First-principles data

With HISS, we obtain for a-In-Ga-Zn-O (In:Ga:Zn = 3:1:1) containing an O_i defect (at a site where it rests at charge 0 as a peroxide ion, with O bonded to Ga at 1.95 Å, Zn at 2.14 Å, In at 2.30 Å, and O bonded to Zn at 2.09 Å, In at 2.26 Å, In at 2.43 Å, Fermi level at the conduction band minimum, against ½O2) (remark: a learned potential made the glass; not checked against measurements, and a related check on crystals missed; a single hole may be bound too weakly; one site in one model; includes a lasting rearrangement of the glass) an E^f (q = -1) of 0.04 eV.

With rev-vdW-DF2, we obtain for SiH2OC(CH3)(CHC(CH3)(O))* → SiHOC(CH3)(CHC(CH3)(O))* + H* on Ir(211) (remark: this method missed its lab check; a pose with a barely broken bond is lower; the saddle is mainly another motion than the bond's breaking) an activation energy from the adsorbed reactant of 0.21 eV.

With rev-vdW-DF2, we obtain for the Cl dissociation step SiCl3OC(CH3)(CHC(CH3)(O))(ad) → SiCl2OC(CH3)(CHC(CH3)(O))(ad) + Cl(ad) on the Si-terminated RhSi(011) slab (MnP-type bulk cell with b < a < c) (remark: this method missed its lab check; a lower, chelated state may have been missed) an activation energy from the adsorbed reactant of 0.83 eV.

With binary-encounter-Bethe (BEB) theory on Hartree-Fock orbitals with an ωB97M-V threshold, we obtain for gaseous C6F12O (name: perfluoro(2-methyl-3-pentanone)) (remark: not checked against measurements) a total electron-impact ionization cross section Q_ion(100 eV) of 18.8 Å², a total electron-impact ionization cross section Q_ion(200 eV) of 18.1 Å², a total electron-impact ionization cross section Q_ion(500 eV) of 12.3 Å² and a total electron-impact ionization cross section Q_ion(1000 eV) of 7.96 Å².

Calculations on an O vacancy near the interface between monoclinic HfO2(001) and amorphous SiO2, HfO2 on top (5.9 Å into the monoclinic HfO2 from interface 1, total charge +2, reaction: H in the O vacancy + H on a nearby anion → the vacancy + H2) with HISS (remark: one path at one site in one model; not checked against measurements) yield an E_TS − E_FS of 0.13 eV.

With r2SCAN+rVV10//rev-vdW-DF2, we obtain for CH3C(O)N adsorbed on Ni(111) (remark: the same calculation in rev-vdW-DF2 missed its lab check) a formation energy w.r.t. CH4(g) + NH3(g) + H2O(g) + H2(g) of 2.03 eV.

With PBEsol, we obtain for the Ru solute atom at the (110) surface of Mo (molybdenum) (Im-3m, cubic) (stepped (5 4 -1) surface without reconstruction, 11.5 Å terraces, step edges parallel to [1-11] and decorated with Ru adatoms 8.1 Å apart) (remark: converged only to about 0.04 eV) a work function minus that of the bare surface of -0.01 eV.

Calculations on w-AlN:In with In at 4.17% of cation sites (0 GPa, Al46In2N48 quasirandom supercell, single configuration, one polar domain) with HSE06 (remark: not checked against measurements) yield an elastic stiffness coefficient c11 (Voigt notation) of 396 GPa, an elastic stiffness coefficient c12 (Voigt notation) of 139 GPa, an elastic stiffness coefficient c13 (Voigt notation) of 109 GPa, an elastic stiffness coefficient c33 (Voigt notation) of 376 GPa and an elastic stiffness coefficient c44 (Voigt notation) of 118 GPa.